Computed values

PBE0-D3(BJ) run on gas-phase reaction SiEt(NMe2)3 → SiEt(NMe2)2 + NMe2 finished: Si-N distance to the leaving ligand in the reactant = 1.728 Å, total Wiberg-Mayer bond order to the leaving ligand = 0.82, relaxed force constant of the bond that breaks = 387 N/m, Bader charge on the leaving ligand in the reactant = -0.79 e, electronic dissociation energy to unrelaxed fragments = 401 kJ/mol
PBE0-D3(BJ) run on gas-phase reaction SiF3(NHMe) → SiF3 + NHMe finished: Si-N distance to the leaving ligand in the reactant = 1.669 Å, total Wiberg-Mayer bond order to the leaving ligand = 0.91, relaxed force constant of the bond that breaks = 525 N/m, Bader charge on the leaving ligand in the reactant = -0.75 e, electronic dissociation energy to unrelaxed fragments = 470 kJ/mol
PBE0-D3(BJ) run on gas-phase reaction SiCl3(NH2) → SiCl3 + NH2 finished: Si-N distance to the leaving ligand in the reactant = 1.683 Å, total Wiberg-Mayer bond order to the leaving ligand = 0.90, relaxed force constant of the bond that breaks = 444 N/m, Bader charge on the leaving ligand in the reactant = -0.75 e, electronic dissociation energy to unrelaxed fragments = 460 kJ/mol
PBE0-D3(BJ) run on gas-phase reaction SiF3(NCO) → SiF3 + NCO finished: Si-N distance to the leaving ligand in the reactant = 1.665 Å, total Wiberg-Mayer bond order to the leaving ligand = 0.79, relaxed force constant of the bond that breaks = 457 N/m, Bader charge on the leaving ligand in the reactant = -0.80 e, electronic dissociation energy to unrelaxed fragments = 536 kJ/mol
PBE0-D3(BJ) run on gas-phase reaction SiF3(NEtMe) → SiF3 + NEtMe finished: Si-N distance to the leaving ligand in the reactant = 1.672 Å, total Wiberg-Mayer bond order to the leaving ligand = 0.89, relaxed force constant of the bond that breaks = 524 N/m, Bader charge on the leaving ligand in the reactant = -0.73 e, electronic dissociation energy to unrelaxed fragments = 446 kJ/mol
PBE0-D3(BJ) run on gas-phase reaction SiF3(NH2) → SiF3 + NH2 finished: Si-N distance to the leaving ligand in the reactant = 1.672 Å, total Wiberg-Mayer bond order to the leaving ligand = 0.91, relaxed force constant of the bond that breaks = 495 N/m, Bader charge on the leaving ligand in the reactant = -0.75 e, electronic dissociation energy to unrelaxed fragments = 501 kJ/mol
PBE0-D3(BJ) run on gas-phase reaction Si(NH2)2(NMe2)2 → Si(NH2)2(NMe2) + NMe2 finished: Si-N distance to the leaving ligand in the reactant = 1.721 Å, total Wiberg-Mayer bond order to the leaving ligand = 0.81, relaxed force constant of the bond that breaks = 408 N/m, Bader charge on the leaving ligand in the reactant = -0.79 e, electronic dissociation energy to unrelaxed fragments = 413 kJ/mol
PBE0-D3(BJ) run on gas-phase reaction SiF3(hmds) → SiF3 + hmds, hmds: bis(trimethylsilyl)amido finished: Si-N distance to the leaving ligand in the reactant = 1.678 Å, total Wiberg-Mayer bond order to the leaving ligand = 0.91, relaxed force constant of the bond that breaks = 491 N/m, Bader charge on the leaving ligand in the reactant = -0.72 e, electronic dissociation energy to unrelaxed fragments = 530 kJ/mol